DFT results

1. Co2 Pd1 in Immm, #71, Ni_Co, x_Ni = 25%: PBEsol a-axis lattice constant 2.606 Å, b-axis length 3.475 Å, unit-cell edge length c 7.937 Å, average nearest-neighbor distance at the 12-coordinate dopant site 2.564 Å, per-atom volume change ΔV/V0 -0.021 %